With harmonic transition-state theory on RPBE//rev-vdW-DF2, we obtain for the reaction Al(dmap)(CH3)2* → Al(dmap)(CH3)* + CH3* on Al/Ni-terminated NiAl(110) (dmap: 1-dimethylamino-2-propoxide) a log10 of the backward rate constant in s⁻¹ (300 °C, per site at unit coverages) of 8.1 and a log10 of the reaction probability per collision from the gas (300 °C) of -12.2. Calculations on rutile TiO2 with 1 Al for Ti and 1 interstitial H in 8 formula units (lowest arrangement found, (110) film clamped to the lattice of MoO2, space group P1, the ideal rutile cell's axes a ≤ b) with PBEsol on r²SCAN+rVV10 geometries (remark: not checked against measurements) yield a mean Born effective charge of O along a of -2.47 e, a mean Born effective charge of O along b of -2.58 e, a mean Born effective charge of O along c of -3.26 e, a mean Born effective charge of H along a of 0.67 e, a mean Born effective charge of H along b of 0.71 e and a mean Born effective charge of H along c of 0.47 e. With rev-vdW-DF2, we obtain for *CH3C(O)CHCCHC → *CH2C(O)CHCCHC + *H over Ru(0001) (remark: not checked against measurements) a reaction energy (each species adsorbed separately) of -0.35 eV. Calculations on the reaction O-H* + MoCl5 → O-MoCl4* + HCl at a full inhibitor layer of phenylphosphonic acid (bound by PhPO3H2 + OH* → PC6H6O3* + H2O; 3.4 per nm²) on OH-terminated amorphous SiO2 (4.1 OH nm⁻²) (1.45 nm² of surface per supercell) with optB88-vdW//r²SCAN+rVV10 (remark: not checked against measurements; from a constrained structure, not a true saddle; one patch of a glass that a learned potential made; the slab has a lower form) yield a transition-state energy (relative to the separated reactants) of 3.64 eV, an activation barrier (from the adsorbed state) of 4.44 eV and a shift of the transition-state energy by the inhibitor (inhibited less uninhibited surface, each at its best site) of 4.26 eV. With transition-state theory on rev-vdW-DF2//r²SCAN+rVV10, we obtain for the reaction [C5H7O2]* + MoO2Br2 → Br* + [C5H7O2]MoO2Br* at a full inhibitor layer of acetylacetone (enol) (bound by Hacac → C5H7O2* + ½ H2; 3.3 per nm²) on clean molybdenum (110) surface (surface cell area 1.54 nm², p = 10 Pa) (remark: not checked against measurements; from a constrained structure, not a true saddle; the adsorbed precursor is ionized, so this holds only at about one per cell; the product can fall back, so it assumes a further step that takes 1 s; the true top may be higher; with estimated vibrations) a log10 of the net rate per site in s⁻¹, ignoring competing reactions (250 °C) of -14.2, a log10 of the net rate per site in s⁻¹, ignoring competing reactions (400 °C) of -14.3 and a log10 of the net rate per site in s⁻¹, ignoring competing reactions (550 °C) of -14.3. Calculations on P adlayer on the Si-terminated t-MoSi2(112) surface (slab area 1.24 × 10⁻¹⁴ cm² per cell) with r²SCAN+rVV10//rev-vdW-DF2 (remark: not checked against measurements; the surface itself rearranges; lies above a mixture of thinner and denser layers in rev-vdW-DF2) yield a mean formation energy per adsorbate (9.7 per nm², against PH3(g) and H2(g)) of -0.56 eV. With DFT-r2SCAN, we obtain for magnesium- and titanium-codoped wurtzite AlN, with 4.17% and 4.17% of cation sites occupied, respectively (cell and ions relaxed to zero stress, one Al44Mg2Ti2N48 SQS cell, single ferroelectric domain) (remark: not checked against measurements) a piezoelectric constant e33 of 1.56 C/m², a piezoelectric constant e31 of -0.57 C/m², a piezoelectric constant e15 of -0.28 C/m² and a piezoelectric constant e31,f of a clamped film of -1.05 C/m². With scalar-relativistic ωB97M-V, we obtain for an isolated neutral Ca–Os atom pair (pair energy minus the sum of the isolated-atom energies, lowest state found) (remark: not checked against measurements) an interaction energy (0.3 Å apart) of 8651.5 eV, an interaction energy (0.35 Å apart) of 5790.1 eV, an interaction energy (0.4 Å apart) of 3980.4 eV, an interaction energy (0.45 Å apart) of 2793.6 eV, an interaction energy (0.5 Å apart) of 2009.9 eV and an interaction energy (0.6 Å apart) of 1111.6 eV. Calculations on the gas-phase reaction Al(CH3CH(CH3)O)Cl2 → Al(CH3CH(CH3)O)Cl + Cl with rev-vdW-DF2//PBE0-D3(BJ) (remark: not checked against measurements) yield a reaction enthalpy at 298 K of 468.4 kJ/mol. With r²SCAN + T-matrix and Boltzmann transport, we obtain for Al in an interstitial position in zinc-blende Ge0.5Si0.5 [F-43m, cubic] (ordered model, q = +1, without phonon-carrier scattering) (remark: this method missed its lab check on dopants that give free carriers; the real, disordered material conducts heat much less well) a lattice thermal conductivity at 300 K (1e17 defects/cm³) of 128 W/(m K), a lattice thermal conductivity at 300 K (1e18 defects/cm³) of 126 W/(m K), a lattice thermal conductivity at 300 K (1e19 defects/cm³) of 113 W/(m K), a lattice thermal conductivity at 300 K (1e20 defects/cm³) of 70.2 W/(m K) and a lattice thermal conductivity at 300 K (1e21 defects/cm³) of 28.8 W/(m K). Calculations on the etch reaction 1/2 Sc2O3(s) + 3 HCOOH(g) → Sc(HCOO)3(g) + 1.5 H2O(g) of bulk Sc2O3 crystal [Ia-3] with rev-vdW-DF2//r²SCAN+rVV10 (remark: only r2SCAN+rVV10 has a lab check's verdict) yield an overall reaction energy per atom removed of 0.73 eV. With DFT-r2SCAN, we obtain for Nb-substituted orthorhombic Pca2_1 Hf0.5Zr0.5O2 (Nb on 12.5% of cation sites) compensated by vacancies on 3.12% of cation sites (σ = 0, one Zr14Hf13Nb4O64 SQS supercell, coherent polarization reversal with polar/spacer layer exchange) (remark: the same calculation in r2SCAN+rVV10 missed its lab check; real films switch at far lower fields) an intrinsic coercive field from the path's steepest slope (forward) of 8.7 MV/cm and an intrinsic coercive field from the path's steepest slope (backward) of 7.6 MV/cm. Calculations on S substituting for Si at the coincidence interface of C54 TiSi2(001) with Ti-terminated TiN(111) (substituting for Si 1.1 Å from the interface plane, one solute atom per 1.38 nm², matched at 7:19 surface cells, rotated by 4.2°, TiN strained by -3.1% and -3.6%, with a the shortest axis and c the longest) with DFT-r2SCAN (remark: not checked against measurements; an idealized interface, with no sites tried inside the TiN; may not be fully relaxed; the host has moments that may be an artifact; the interface was relaxed in a higher electronic state) yield a segregation energy from a substitutional site in bulk TiSi2 (negative if bound) of -0.51 eV. With r²SCAN+rVV10//rev-vdW-DF2, we obtain for the bond-breaking step that turns adsorbed AlH(CH3)I into adsorbed Al(CH3)I plus hydrogen adatom on Al/Sc-terminated Al3Sc(111) (remark: this method puts whole depositions too far uphill) a reaction energy (each species adsorbed separately) of -0.38 eV. With RPBE-D3//r²SCAN+rVV10, we obtain for ZnEt2 adsorbed on 4H-SiC(0001), with one OH on each top Si atom (undissociated, 0.56 molecules/nm²) (remark: not checked against measurements; an idealized termination) an adsorption energy (negative if bound) of -0.51 eV. Calculations on interstitial Si in β-trisilicon tetranitride (spin state with total moment 0 μB for defect charge 0 and 1 μB for defect charge -1) with DD-r²SCAN + one-dimensional multiphonon theory with HSE06 coupling (remark: the spin is unsure; a lower electronic state was found; one vibration describes it poorly; from an extrapolated curve; near or past the s-wave limit, so it only shows fast capture; depends on where the coupling is taken; such values missed their lab check badly, and real capture can be far faster) yield a direct multiphonon capture cross-section at 300 K (electron capture at charge 0) of 1.4e-14 cm². Calculations on an isolated Ru atom adsorbed on Cu(111) covered by two pseudomorphic Co overlayers with DFT-PBEsol (remark: not checked against measurements; the added element's arrangement is assumed) yield a hopping diffusion barrier in the easiest direction of 0.119 eV. Calculations on the reaction SnH2* + 2 F* → Sn vacancy + SnH2F2(g) at a top Sn atom (originally bonded to 5 O and 1 F) on fluorinated (110)-oriented rutile SnO2 with a surface fluorine concentration of 9.3 atoms nm⁻² (periodic surface cell, 1.29 nm² in area) with RPBE//r²SCAN+rVV10 (remark: not checked against measurements; a state may be metastable; sensitive to the slab's thickness) yield a desorption energy of the etch product of 0.83 eV. Calculations on O_Rh in Rh(110) (site depth 4.0 Å) (O moves off-site on relaxation) with BEEF-vdW on rescaled rev-vdW-DF2 geometries (remark: the same calculation in rev-vdW-DF2 missed its lab check on pure metals) yield a substitution energy (O taken from gaseous H2O minus H2, Rh returned to solid Rh) of 3.50 eV and a segregation energy (from the like site 5.2 Å deep, negative if this site is favored) of 0.03 eV. With DFT-r2SCAN, we obtain for a free-standing 1.79 nm thick (110) film of wolfram (W) [Im-3m, cubic] (8 monolayers, 300 K, transport along [1-1-1]) (remark: not checked against measurements) a ballistic conductance per width (Fermi level shifted by -0.2 eV) of 21.2 G₀/nm, a ballistic conductance per width (Fermi level shifted by -0.1 eV) of 22.1 G₀/nm, a ballistic conductance per width (Fermi level shifted by +0.1 eV) of 25.3 G₀/nm and a ballistic conductance per width (Fermi level shifted by +0.2 eV) of 27.3 G₀/nm. With LAK with a full core hole on r²SCAN geometries, we obtain for an O atom (neighbours Ga at 1.84 Å (which has 4 O), Ga at 1.85 Å (4 O), In at 2.10 Å (6 O)) in amorphous In-Ga-O with In:Ga = 1:1 (pristine, quenched model 4, 1 eV broadening, energies calibrated against the measured ZnO peak) (remark: not checked against measurements; a learned potential made the glass) a peak cross-section of the O K-edge absorption (1st of 3 peaks) of 0.92 Mb, a peak cross-section of the O K-edge absorption (2nd of 3 peaks) of 0.91 Mb and a peak cross-section of the O K-edge absorption (3rd of 3 peaks) of 0.39 Mb. With PBEsol (partly with r²SCAN force constants) + T-matrix and Boltzmann transport, we obtain for C on In's site in bixbyite In2O3 [Ia-3] (C2-symmetric In site, charge +1, C relaxed off the site, like an interstitial beside a vacancy, no free-carrier scattering) (remark: the same calculation in r2SCAN missed its lab check on dopants that give free carriers; the defect's scattering is probably a little low; rough, as an atom is too loosely held to be harmonic) a threshold defect concentration (lowering the lattice thermal conductivity at 300 K by 10%) of 1.6e+19 cm⁻³ and a threshold defect concentration (lowering the lattice thermal conductivity at 300 K by 50%) of 2.7e+20 cm⁻³. Calculations on oxygen vacancy in amorphous Ga–Zn–O (Ga:Zn = 5:1) (S3 (174-atom structural model)) with DFT-r2SCAN (remark: a learned potential made the glass; not checked against measurements; corrected for the glass's own relaxation) yield a long-range migration barrier from the deepest site (charge +2) of 1.52 eV. With r²SCAN+rVV10, we obtain for NH2 adsorbed on H-terminated Si(100)-(2×1) with one H per dimer atom (undissociated, 0.85 molecules/nm²) (remark: at best metastable, as a reacted form is lower in r2SCAN+rVV10; a bond of the surface opens) a deformation energy of the surface of 2.35 eV, a deformation energy of the adsorbate of 0.04 eV, an interaction energy of the deformed adsorbate and surface of -4.08 eV, a nonlocal dispersion term of the adsorption energy of -0.12 eV, a zero-point energy change on adsorption of 0.17 eV and a highest harmonic wavenumber of the adsorbate of 3622 cm-1.